DFT results

We ran r2SCAN molecular dynamics on the Ga knock-on in GaP (space group #216) (E_recoil = 35.7 eV, single run, T = 0 K, N = 144 atoms, CN = 4 (P), PKA direction [1 1 0.17], 28° off the PKA→P bond vector, impact parameter b = 0.5 Å to Ga 3.8 Å ahead) and found that its distance of the struck atom from its site (at 652.97 fs) is 2.26 Å, its distance of the struck atom from its site (at 976.46 fs) is 0.66 Å and its distance of the struck atom from its site (at 1466.91 fs) is 0.33 Å. We ran r2SCAN molecular dynamics on the In knock-on in InP (space group #216) (struck atom bonded to 4 P, 17.2 eV transferred, single event, 144 atoms per cell, 0 K, initial momentum along [-1 -0.72 0.65], 11° off the direction to a bonded atom, P lying 2.5 Å downrange at a lateral offset of 0.5 Å) and found that its distance of the struck atom from its site (at 73.48 fs) is 2.29 Å, its distance of the struck atom from its site (at 110.25 fs) is 2.87 Å, its distance of the struck atom from its site (at 166.73 fs) is 3.41 Å, its distance of the struck atom from its site (at 251.06 fs) is 3.79 Å, its distance of the struck atom from its site (at 370.88 fs) is 3.50 Å and its distance of the struck atom from its site (at 557.96 fs) is 1.48 Å. When the Al knock-on in AlN (space group #186) (one trajectory in a 192-atom wurtzite supercell at 0 K, primary knock-on atom bound to 4 N and given 106 eV of kinetic energy, impulse approx. 3° from [000-1] and 69° from aiming at a bonded neighbour, launch line offset 0.2 Å from the N atom 3.1 Å ahead) is calculated with r2SCAN molecular dynamics, the distance of the struck atom from its site (at 35.78 fs) is 3.57 Å, the distance of the struck atom from its site (at 53.38 fs) is 4.21 Å, the distance of the struck atom from its site (at 80.78 fs) is 5.08 Å, the distance of the struck atom from its site (at 120.06 fs) is 5.94 Å, the distance of the struck atom from its site (at 179.75 fs) is 5.15 Å and the distance of the struck atom from its site (at 269.83 fs) is 4.55 Å. We ran r2SCAN molecular dynamics on the Se knock-on in WSe₂ (2H polytype, coordinated by 3 W, 150-atom supercell, T = 0 K, r2SCAN+rVV10 lattice parameters, recoil direction about 3° from [000-1] and 128° from the direction to a bonded neighbor, impact parameter 0.2 Å with the W atom 4.9 Å ahead, single trajectory at a recoil energy of 46.9 eV) and found that its distance of the struck atom from its site (at 6.35 fs) is 0.67 Å, its distance of the struck atom from its site (at 8.5 fs) is 0.90 Å, its distance of the struck atom from its site (at 12.89 fs) is 1.35 Å, its distance of the struck atom from its site (at 18.56 fs) is 1.91 Å, its distance of the struck atom from its site (at 27.06 fs) is 2.69 Å and its distance of the struck atom from its site (at 40.88 fs) is 3.48 Å. We ran r2SCAN molecular dynamics on the Si knock-on in Si₂N₂O (sinoite structure, c < b < a, PKA bonded to 3 N and 1 O, 200-atom cell, 0 K, recoil along [-0.32 1 -0.84], 36° from the nearest bond direction, impact parameter 1.0 Å to the O atom 3.6 Å ahead, single trajectory at E_PKA = 61.6 eV) and found that its distance of the struck atom from its site (at 413.66 fs) is 4.44 Å and its distance of the struck atom from its site (at 619.76 fs) is 3.62 Å. When the Si knock-on in Si₃N₄ (β-Si₃N₄ structure, PKA coordinated by 4 N, 182-atom supercell, 0 K, recoil direction ~3° from [0001] and 31° from the direction to a bonded neighbor, impact parameter 0.1 Å with the Si atom 2.9 Å ahead, single trajectory at a PKA energy of 106 eV) is calculated with r2SCAN molecular dynamics, the distance of the struck atom from its site (at 412.98 fs) is 0.17 Å.